When Co2AlSi2 in P-3m1 is calculated with DFT (r2SCAN) (remark: metallic, and in good metals electrons carry most of the heat), the carrier thermal conductivity at 300 K according to the Wiedemann–Franz law is 87 W m⁻¹ K⁻¹, the ratio of bulk to shear moduli (K/G) is 1.74, the speed of longitudinal sound waves is 7.91 km s⁻¹, the shear sound velocity is 4.51 km s⁻¹, the average acoustic velocity is 5.02 km s⁻¹, the θ_Debye is 652 K and the κph,min is 1.8 W m⁻¹ K⁻¹. We ran DFT (r2SCAN) on Cu1 La1 Y1 Zn1 in F-43m, No. 216 and found that its average Bader charge of La is 1.17 e, its average Bader charge of Y is 1.48 e, its average Bader charge of Cu is -1.34 e and its average Bader charge of Zn is -1.31 e.